Computed values

crystal, system, method, remark, result
O-vacancy defect near the interface between SiO₂ and Si(001), "0.0 Å into the Si from interface 1, total charge 0, reaction: Si-Si + H2 → Si-H + H-Si", r²SCAN+rVV10 + transition-state theory with a kT/h prefactor, one path at one site in one model; the reactants have a lower arrangement; not checked against measurements, log10 of the ZPE-corrected forward rate constant in s⁻¹ at 125 °C -3.9; log10 of the ZPE-corrected forward rate constant in s⁻¹ at 400 °C 3.2
a C dangling bond (backed by three Si) near the interface of SiO2 on the polar faces of 4H-SiC, "0.8 Å into the 4H-SiC from interface 2, the C face, (000-1), of 4H-SiC against SiO2, total charge 0, reaction: among the atoms of C• + HCl, a step that breaks Cl-H and forms Si-Cl and O-H", r²SCAN + transition-state theory with a kT/h prefactor, one path at one site in one model; a more direct path may be much lower; not checked against measurements, "log10 of the ZPE-corrected forward rate constant in s⁻¹ at 125 °C -6.9; log10 of the ZPE-corrected forward rate constant in s⁻¹ at 400 °C 1.5; log10 k_r (s⁻¹, ZPE-corrected, T = 125 °C) 10.7; log10 k_r (s⁻¹, ZPE-corrected, T = 400 °C) 11.8"